Crystal  Symmetry  Method  Result
tetragonal Sr$_2$CaPt$_4$Sb$_3$  No. 115  r²SCAN  heat of formation -0.93 eV/atom
tetragonal La$_2$Pd$_4$AuAs$_3$  No. 115  r²SCAN  DOS at E$_F$ with SOC 0.46 per eV per atom
rhombohedral YAgS$_2$  No. 166  r2SCAN+rVV10  number of 4d electrons per silver atom in filled states 9.8; barycentre of the filled part of the Ag 4d band referenced to the valence band edge E$_v$ -2.96 eV; number of 4d electrons per yttrium atom in filled states 1.7; number of 3p electrons per sulfur atom in filled states 4.8; barycentre of the filled part of the S 3p band referenced to the valence band edge E$_v$ -2.06 eV
Nb2V3Fe  R-3m  r²SCAN  d$_{NN}$(V–Fe) 2.48 Å; d$_{NN}$(Nb–V) 2.88 Å
monoclinic Sr$_3$ZrV$_2$O$_9$  No. 5  HSE06  calculated energy gap 2.19 eV
monoclinic Ba$_2$P$_7$Br  No. 11  HSE06  calculated minimum direct band gap 2.54 eV; bandgap calculated with spin–orbit coupling (SOC) 2.17 eV
monoclinic Li$_3$PoO$_3$(OH)  No. 11  r2SCAN+rVV10  average volume per atom 11.1 Å3/atom
tetragonal CeNI  No. 129  r2SCAN+rVV10  incompressibility 38 GPa
monoclinic Sc$_8$CoPt$_2$  No. 12  r²SCAN  d(log moment)/d(log volume) 4.10; incompressibility K 81.2 GPa
TiRhPt3  C2/m  r²SCAN  imaginary part of the dielectric constant due to interband transitions at 3 eV 24; imaginary part of the dielectric constant due to interband transitions at 5 eV 7.1
monoclinic Fe$_4$CoIr  No. 12  r²SCAN  average volume per atom 12.3 Å3/atom
tetragonal MnNiRh$_{14}$  No. 123  r²SCAN  average partial charge on manganese by Bader partitioning 0.90 e; average partial charge on nickel by Bader partitioning 0.27 e; average partial charge on rhodium by Bader partitioning -0.08 e
orthorhombic Y$_6$CoRh$_5$  No. 65  r²SCAN  d$_{NN}$(Y–Co) 2.95 Å; d$_{NN}$(Y–Rh) 2.95 Å
monoclinic In$_2$USnTe$_4$  No. 10  r2SCAN+rVV10  number of 5s electrons per tin atom in filled states 1.9; barycentre of the filled part of the Sn 5s band referenced to the Fermi energy -6.05 eV; number of 5p electrons per tin atom in filled states 1.9; number of 5s electrons per tellurium atom in filled states 1.7; barycentre of the filled part of the Te 5s band referenced to the Fermi energy -11.22 eV; number of 5p electrons per tellurium atom in filled states 4.3
rhombohedral K$_4$NpPu$_3$S$_8$  No. 166  r2SCAN+rVV10  μ$_{0M}$ 0.52 T
monoclinic Rh$_6$IrCu  No. 12  r²SCAN  imaginary part of the dielectric constant due to interband transitions at 3 eV 16; imaginary part of the dielectric constant due to interband transitions at 5 eV 4.4